[DFT (PBE)] cubic Mg2Sn, +3% shear, axes [001] and [110]: lowest optical phonon at the zone centre (negative if imaginary) = 176.3 cm⁻¹
[SevenNet-0 (machine-learned potential)] TaMoIrCo5 [No. 38]: lowest optical phonon at the zone centre (negative if imaginary) = 67.85 cm⁻¹
[DFT (LDA)] Ba2IrO4 [No. 139], +3% [100] uniaxial strain, lateral dimensions fixed: lowest optical phonon at the zone centre (negative if imaginary) = 94.18 cm⁻¹
[DFT (LDA)] BN [No. 187], +4.5% isotropic strain within the (0001) plane: lowest optical phonon at the zone centre (negative if imaginary) = 61.30 cm⁻¹
[PET-OMat-S (machine-learned potential)] Al3As2Sb [No. 156]: lowest optical phonon at the zone centre (negative if imaginary) = 38.25 cm⁻¹
[DFT (r2SCAN)] Ga2BAs3 [No. 156]: lowest optical phonon at the zone centre (negative if imaginary) = 60.15 cm⁻¹
[MACE-MPA-0 (machine-learned potential)] Ti2NiAl5 [No. 3]: lowest optical phonon at the zone centre (negative if imaginary) = -46.18 cm⁻¹
[DFT (PBEsol)] CaF2 [Fm-3m]: lowest optical phonon at the zone centre (negative if imaginary) = 249.9 cm⁻¹, mean electronic relative permittivity = 2.317, long-wavelength refractive index (mean over directions) = 1.522, birefringence (extraordinary less ordinary index) = 0.000 [experiment: electronic permittivity 2.05, refractive index 1.434 (fluorite, visible light); CaF2 (Fm-3m): size of the birefringence 0.0025 (evaporated film, from columnar microstructure, optic axis normal to film)]
[PET-OMat-S (machine-learned potential)] Au3Ag3Sn2 [No. 6]: lowest optical phonon at the zone centre (negative if imaginary) = 12.44 cm⁻¹
[DFT (PBE)] TaNbN2 [P-6m2]: lowest optical phonon at the zone centre (negative if imaginary) = 175.6 cm⁻¹
[CHGNet 0.3.0 (machine-learned potential)] Hf2ZrS2Se4, atomically thin sheet: lowest optical phonon at the zone centre (negative if imaginary) = 49.14 cm⁻¹
[DFT (r2SCAN)] α-NiS [P63/mmc]: lowest optical phonon at the zone centre (negative if imaginary) = 99.66 cm⁻¹